DFT results

formula  method  remark  result
substitutional CH on the S site in a freestanding 2H-WS2 monolayer  dielectric-dependent range-separated hybrid r2SCAN  -  most stable charge with Fermi level in mid gap -1 e; highest stable charge 0.00 e; lowest stable charge -1 e
2H-MoTe2 (monolayer, free-standing), defect: V_Te  HSE  -  most stable charge with Fermi level in mid gap 0.00 e; highest stable charge 0.00 e; lowest stable charge -1 e
Re substituting for W adjacent to V_Se in free-standing monolayer 2H-WSe2  rev-vdW-DF2  -  most stable charge with Fermi level in mid gap 0.00 e
NH on S's site in free-standing monolayer 1T-HfS2  rev-vdW-DF2  -  most stable charge with Fermi level in mid gap 0.00 e
Cr interstitial inside the layer of free-standing monolayer 2H-MoSe2  r2SCAN+rVV10  -  most stable charge with Fermi level in mid gap 0.00 e
substitutional O2 at the Se site in a freestanding GaSe monolayer  r2SCAN+rVV10  -  most stable charge with Fermi level in mid gap 0.00 e
Ni-for-Se substitution in a freestanding 1T-phase PtSe2 monolayer  HSE  -  most stable charge with Fermi level in mid gap 0.00 e; highest stable charge 1 e; lowest stable charge -1 e
1T-PtS2 (monolayer, free-standing), defect: Ti adatom  rev-vdW-DF2  -  most stable charge with Fermi level in mid gap 0.00 e
Te on Se's site in free-standing monolayer InSe  r2SCAN+rVV10  -  most stable charge with Fermi level in mid gap 0.00 e
an adatom of Se on free-standing monolayer PdSe2 (pentagonal)  r2SCAN+rVV10  -  most stable charge with Fermi level in mid gap 0.00 e
2H-MoS2 (monolayer, free-standing), defect: V_S  dielectric-dependent range-separated hybrid r2SCAN  -  most stable charge with Fermi level in mid gap 0.00 e; highest stable charge 1 e; lowest stable charge -1 e
1T-ZrS2 (monolayer, free-standing), defect: Ti adatom  r2SCAN+rVV10  a further charge may be stable  most stable charge with Fermi level in mid gap 1 e
N adatom on a freestanding h-BN monolayer  rev-vdW-DF2  -  most stable charge with Fermi level in mid gap -1 e
1T-SnSe2 (monolayer, free-standing), defect: Sn adatom  r2SCAN+rVV10  -  most stable charge with Fermi level in mid gap 1 e
I_P point defect in unsupported 1L black phosphorus  dielectric-dependent range-separated hybrid r2SCAN  -  most stable charge with Fermi level in mid gap 0.00 e; highest stable charge 0.00 e; lowest stable charge -1 e
O_S in free-standing monolayer GaS  HSE  -  most stable charge with Fermi level in mid gap 0.00 e; only stable charge 0.00 e
Nb on W's site in free-standing monolayer WSSe (Janus 2H)  r2SCAN+rVV10  -  most stable charge with Fermi level in mid gap -1 e
F-for-Se substitution in a freestanding 1T-phase ZrSe2 monolayer  rev-vdW-DF2  -  most stable charge with Fermi level in mid gap 1 e
V_Hf defect in a suspended 1T-HfSe2 monolayer  r2SCAN+rVV10  -  most stable charge with Fermi level in mid gap 0.00 e
an adatom of F on free-standing monolayer SnS (puckered)  dielectric-dependent range-separated hybrid r2SCAN  -  most stable charge with Fermi level in mid gap -1 e; highest stable charge 1 e; lowest stable charge -1 e
N on S's site in free-standing monolayer 1T-SnS2  HSE  a further charge may be stable  most stable charge with Fermi level in mid gap 0.00 e; highest stable charge 2 e; lowest stable charge -1 e